DFT results

- Re3Ni [P63/mmc], (0001) surface plane, 6.6 Å thin film: optB88-vdW (remark: doubtful: it includes the strain energy of another functional's geometry) surface energy 3.3 J/m²
- CsNaCl2 [R-3m], (11-20) surface plane, 8.9 Å thin film: PET-MAD-S 1.6 (machine-learned potential) surface energy 0.2 J/m²
- In2GaSb3 [I-4m2], (100) surface, 6.8 Å film: DFT (LDA) (remark: doubtful: it includes the strain energy of another functional's geometry) surface energy 0.6 J/m²
- ε-Cu3Sn [Pmmn], (100) surface plane, 6.4 Å thin film: PET-MAD-S 1.6 (machine-learned potential) surface energy 1.1 J/m²